Simulation summary

Formula  System  Method  Remark  Activation barrier from the adsorbed reactant [eV]  Energy of the transition state relative to the gas-phase reactant [eV]
the reaction Ni(tmeda)Cl2* → NiCl2* + tmeda* on Ni/Si-terminated NiSi(111)  tmeda: tetramethylethylenediamine  RPBE//rev-vdW-DF2  may be bound too weakly, as this method favours another spin; the path may rise further; it probably has a faster way to split; only an estimate, as no saddle converged  0.39  -0.10